DFT results

Compound; Symmetry; Functional; Result
AsLaSe; P2_1/m; r²SCAN+rVV10; "elastic constant (C44) 37.5 GPa; elastic constant (C55) 35.8 GPa; elastic constant (C66) 68.0 GPa; elastic constant (C15) -4.3 GPa; elastic constant (C25) -2.0 GPa; elastic constant (C35) -5.0 GPa"
CuGaGe2Y2; Pmm2; DFT-r2SCAN; "elastic constant (C44) 68.8 GPa; elastic constant (C55) 60.0 GPa; elastic constant (C66) 60.2 GPa"
Mg2Al3VS8; R-3m; DFT-r2SCAN; "elastic constant (C11) 149 GPa; elastic constant (C12) 60.0 GPa; elastic constant (C13) 50.6 GPa; elastic constant (C33) 161 GPa; elastic constant (C44) 28.2 GPa; elastic constant (C14) 15.8 GPa"
Pb2Sb2Sr; R-3m; r²SCAN+rVV10; "elastic constant (C11) 75.2 GPa; elastic constant (C12) 21.0 GPa; elastic constant (C13) 22.7 GPa; elastic constant (C33) 39.3 GPa; elastic constant (C44) 25.7 GPa; elastic constant (C14) -12.6 GPa"
Au3La2Pd2; C2/m; DFT-r2SCAN; "elastic constant (C44) 42.6 GPa; elastic constant (C55) 24.5 GPa; elastic constant (C66) 28.1 GPa; elastic constant (C15) -13.5 GPa; elastic constant (C25) 4.3 GPa; elastic constant (C35) 1.8 GPa"
LaO7Ti3; P2_1/m; r²SCAN+U; "elastic constant (C44) 75.0 GPa; elastic constant (C55) 71.3 GPa; elastic constant (C66) 80.0 GPa; elastic constant (C15) 13.9 GPa; elastic constant (C25) -12.3 GPa; elastic constant (C35) 5.2 GPa"
GdTa3O9; P21/m; DFT-r2SCAN; elastic constant (C46) -3.9 GPa
RuScZnZr; P4mm; DFT-r2SCAN; "elastic constant (C11) 218 GPa; elastic constant (C12) 80.4 GPa; elastic constant (C13) 84.9 GPa; elastic constant (C33) 158 GPa; elastic constant (C44) 59.9 GPa; elastic constant (C66) 68.7 GPa"
CaS5Sr4; I4/mmm; r²SCAN+rVV10; "elastic constant (C11) 102 GPa; elastic constant (C12) 45.4 GPa; elastic constant (C13) 19.2 GPa; elastic constant (C33) 129 GPa; elastic constant (C44) 28.6 GPa; elastic constant (C66) 54.8 GPa"
C16H16Cl2O2Sn; Cc; r²SCAN+rVV10; "elastic constant (C44) 5.0 GPa; elastic constant (C55) 3.5 GPa; elastic constant (C66) 2.0 GPa; elastic constant (C15) 1.5 GPa; elastic constant (C25) 0.1 GPa; elastic constant (C35) -1.3 GPa"
CaLaY2; P4mm; DFT-r2SCAN; "elastic constant (C11) 63.0 GPa; elastic constant (C12) 0.3 GPa; elastic constant (C13) 23.0 GPa; elastic constant (C33) 39.2 GPa; elastic constant (C44) 25.9 GPa; elastic constant (C66) 14.3 GPa"
Ni2Te3Zr; P2_1/m; r²SCAN+rVV10; "elastic constant (C44) 21.4 GPa; elastic constant (C55) 15.1 GPa; elastic constant (C66) 12.1 GPa; elastic constant (C15) 5.5 GPa; elastic constant (C25) 7.4 GPa; elastic constant (C35) 16.8 GPa"